Computed values

* ZnMgSi2O6 in Cm, ε_[010] = +1%, uniaxial: PET-OMat-S (machine-learned potential) energy relative to the unstrained cell 1.028 meV/atom, uniaxial stress, positive in tension 3.005 GPa
* Pd3Mg2O8 in P63mc, under +3.38% shear between [1-100] and [0001]: GGA-PBEsol energy relative to the unstrained cell 1.694 meV/atom, shear stress 1.425 GPa
* CdSnO3 in C2/m, -3.6% biaxial strain in the (001) plane, other dimensions held: MACE-MPA-0 (machine-learned potential) energy relative to the unstrained cell 27.28 meV/atom, mean in-plane stress, positive in tension -8.649 GPa
* CdZn2Mg3O6 in Pm, ε_[010] = -0.8%, uniaxial: GGA-PBEsol energy relative to the unstrained cell 0.289 meV/atom, uniaxial stress, positive in tension -0.840 GPa
* body-centered tetragonal Sn in I4/mmm, ε_[100] = -2.4%, uniaxial: GFN1-xTB (tight binding) energy relative to the unstrained cell -4.106 meV/atom, uniaxial stress, positive in tension 2.343 GPa
* Sc5YN6 in Pmmm, -1% (001) biaxial strain: MACE-MPA-0 (machine-learned potential) energy relative to the unstrained cell 3.289 meV/atom, mean in-plane stress, positive in tension -4.419 GPa
* SnHfSr2O6 in I4/m, (001) in-plane biaxial strain of -3%, no out-of-plane cell relaxation: GGA-PBEsol energy relative to the unstrained cell 29.84 meV/atom, mean in-plane stress, positive in tension -12.41 GPa
* In8AuCuMn2 in P422, ε_[110] = +1%, uniaxial: PET-OMat-S (machine-learned potential) energy relative to the unstrained cell 0.427 meV/atom, uniaxial stress, positive in tension 0.683 GPa
* Nb2Ta2AsP3 in Pmm2, ε_[100] = +1.2%, uniaxial: r²SCAN energy relative to the unstrained cell 1.842 meV/atom, uniaxial stress, positive in tension 3.059 GPa
* SnGeSi2O8 in Cmm2, -1% biaxial strain in the (001) plane: rigid-ion Morse (force field) energy relative to the unstrained cell 2.876 meV/atom, mean in-plane stress, positive in tension -4.966 GPa
* gamma-Ge3N4 in Fd-3m, +2% (111) biaxial strain: PET-OMat-S (machine-learned potential) energy relative to the unstrained cell 12.87 meV/atom, mean in-plane stress, positive in tension 9.653 GPa
* MgSnSi2O7 in C2, +2.25% shear strain between [001] and [010]: rigid-ion Morse (force field) energy relative to the unstrained cell 1.581 meV/atom, shear stress 2.068 GPa
* LiNa4Br5 in I4/mmm, ε_[001] = -1%, uniaxial: GGA-PBE energy relative to the unstrained cell 0.297 meV/atom, uniaxial stress, positive in tension -0.368 GPa
* LiOH in R3m, -4.5% strain along [0001], no Poisson relaxation: GGA-PBEsol energy relative to the unstrained cell 6.147 meV/atom, uniaxial stress, positive in tension -5.156 GPa
* Ge3Si in P3m1, -0.75% (0001) biaxial strain: PET-OMat-S (machine-learned potential) energy relative to the unstrained cell 1.313 meV/atom, mean in-plane stress, positive in tension -1.245 GPa
* GeSi6 in R3m, +3% shear strain between [11-20] and [1-100]: Tersoff (force field) energy relative to the unstrained cell 3.326 meV/atom, shear stress 1.747 GPa